cotunnite-type manganese(II) fluoride (Pnma) by spin-polarised G₀W₀@HSE06 → energy of the lowest unoccupied d state relative to the CBM (G0W0 on HSE06) 2.26 eV
beta-manganese pyrovanadate (C2/m) by spin-polarised G₀W₀@HSE06 → energy of the lowest unoccupied d state relative to the CBM (G0W0 on HSE06) 0.00 eV
TlCu₂O₄ (C2/c), start: HSE06 by spin-polarised G₀W₀@HSE06 → energy of the lowest unoccupied d state relative to the CBM (G0W0 on HSE06) 0.13 eV
vanadium antimonate (VSbO₄) (I4₁md) by spin-polarised G₀W₀@HSE06 → energy of the lowest unoccupied d state relative to the CBM (G0W0 on HSE06) 1.18 eV
delafossite silver chromite, start: HSE06 by spin-polarised G₀W₀@HSE06 → energy of the lowest unoccupied d state relative to the CBM (G0W0 on HSE06) 0.24 eV
CdVF4 (P21/c), start: HSE06 by spin-polarised G₀W₀@HSE06 → energy of the lowest unoccupied d state relative to the CBM (G0W0 on HSE06) 3.98 eV
Mg₂VO₃ (C2/m), start: HSE06 by spin-polarised G₀W₀@HSE06 → energy of the lowest unoccupied d state relative to the CBM (G0W0 on HSE06) 1.34 eV
Mg₄Mn₂GeO₈ (I4/mmm), start: HSE06 by spin-polarised G₀W₀@HSE06 → energy of the lowest unoccupied d state relative to the CBM (G0W0 on HSE06) 2.52 eV
KCrF3 (I4/mcm), start: HSE06 by spin-polarised G₀W₀@HSE06 → energy of the lowest unoccupied d state relative to the CBM (G0W0 on HSE06) 1.10 eV
BeMnF₄ (I4₁/a), start: HSE06 by spin-polarised G₀W₀@HSE06 → energy of the lowest unoccupied d state relative to the CBM (G0W0 on HSE06) 1.98 eV
LiFe₃O₄ (P1), start: HSE06 by spin-polarised G₀W₀@HSE06 → energy of the lowest unoccupied d state relative to the CBM (G0W0 on HSE06) 0.00 eV
cubic RbNiF3 (Pm-3m), start: HSE06 by spin-polarised G₀W₀@HSE06 → energy of the lowest unoccupied d state relative to the CBM (G0W0 on HSE06) 0.00 eV